1. amorphous SiO2 with a surface OH concentration of 4.1 × 10¹⁴ cm⁻², etch step (*O)SiF3 + H2S(g) → *OH + SiF3(SH)(g) (H2S breaking the last Si-O back bond; once the site has reacted with 2 HF), initial d(Si-F) = 1.56, 1.57, 1.57 Å and d(Si-O) = 1.60 Å at the reacting Si, 1.60 Å bond broken, cell area 1.45 nm²: rev-vdW-DF2//r²SCAN+rVV10 (remark: not checked against measurements; a better way to the gas may need less; one patch of a glass that a learned potential made; one site of one small amorphous model; the surface is metastable, as it has a lower form) desorption energy of the gaseous product 0.46 eV